Simulation summary

According to one-shot HSE06 on r2SCAN+rVV10 orbitals and geometries, a free-standing (100) film of 8 cation layers cut from tetragonal (P42/nmc) HfO2 (indexed on a 3.6 × 3.6 × 5.2 Å cell, with 1 × (O added as a peroxide) on each face per 37 Å² cell) (remark: not checked against measurements; it may have no barrier to the lower form; only metastable) has a surface energy per unit area (mean of both faces, relative to the crystal and free O2 at 0 K) of 1.68 J m⁻² and an E_rel w.r.t. monoclinic P21/c bulk and O2(g) at 0 K of 638.4 meV per cation.
According to r2SCAN+rVV10, the reaction Mo(CO)6 → Mo(CO)5* + CO at a full inhibitor layer of 1-octanethiol (bound by OctSH + OH* → C8H17S* + H2O; 4.5 per nm²) on OH-terminated amorphous Al2O3 (7.2 OH nm⁻²) (lateral cell area: 1.11 nm²) (remark: not checked against measurements; from a constrained structure, not a true saddle; one patch of a glass that a learned potential made; the slab has a lower form) has an energy of the transition state with respect to the separated reactants of 3.84 eV and an activation energy from the adsorbed state of 4.29 eV.